Computed values

## HfRuTiSi2 (space group I-4m2, no. 119)
HISS results
lowest optical phonon at the zone centre (negative if imaginary): 116.6 cm⁻¹

## CuGeBiTe (space group R3m, no. 160)
r2SCAN+D3(BJ)-ATM results
volume: 28.2 Å³ per atom

## NbWVO9 (space group P3m1, no. 156)
PET-OMat-S (machine-learned potential) results
elastic constant C11: 186.2 GPa
elastic constant C12: 127.4 GPa
elastic constant C13: 114.1 GPa
elastic constant C33: 192.7 GPa
elastic constant C44: 2.16 GPa

## BaSrF2Br2 (space group P4mm, no. 99)
DFT-r2SCAN results
lowest optical phonon at the zone centre (negative if imaginary): 83.76 cm⁻¹

## Zn6SSe5 (space group P3m1, no. 156)
DFT-PBEsol results
electron effective mass: 0.11 electron masses

## Mg3SSe2 (space group Immm, no. 71), +2% biaxial strain in (001), no Poisson relaxation
DFT-HSE06 results
computed smallest direct gap: 2.911 eV

## Al7As2Sb5 (space group R3m, no. 160), ε_[11-20] = +1%, uniaxial
DFT-HSE06 results
mean transverse strain: -0.240 %

## HfPdCuIn (space group F-43m, no. 216), (110) biaxial strain, ε = +4.5%
DFT-HSE06 results
volume: 17.8 Å³ per atom

## Sr2ZnCdO2S2 (space group Cm)
DFT-r2SCAN results
volume: 20.8 Å³ per atom

## K2NiF4-type C2S, (100) biaxial strain, ε = +2%
PBE0 results
computed smallest direct gap: 7.632 eV
energy relative to the unstrained cell: 8.340 meV/atom
mean in-plane stress, positive in tension: 6.101 GPa

## Hf2W (space group I4/mmm)
DFT-PBEsol results
volume: 19.3 Å³ per atom

## orthorhombic germanium monosulfide, ε_[001] = -0.8%, uniaxial
r2SCAN+rVV10 results
energy relative to the unstrained cell: 0.118 meV/atom
uniaxial stress, positive in tension: -0.222 GPa

## AgIn3Sb2Te2 (space group P-4m2, no. 115)
DFT-r2SCAN results
remark: doubtful: the gap is so narrow that the bands may be crossed or inverted
computed smallest direct gap: 0.059 eV

## CaZn3Te4 (space group P-4m2, no. 115)
DFT-PBEsol results
lowest optical phonon at the zone centre (negative if imaginary): 21.58 cm⁻¹

## gold difluoride (space group Cmce, no. 64), ε_[001] = +2%, uniaxial
BEEF-vdW results
remark: doubtful: it relaxed to a cell whose proportions differ from the given one's by over 8%; without LO-TO splitting
highest zone-center phonon: 440 cm⁻¹

## ordered Hf0.5Zr0.5Hg (space group P4mm, no. 99)
DFT-PBEsol results
remark: doubtful: the cell is unstable against strain in DFT
elastic constant C11: 99.72 GPa
elastic constant C12: 142.7 GPa
elastic constant C13: 93.17 GPa
elastic constant C33: 161.0 GPa
elastic constant C44: 52.10 GPa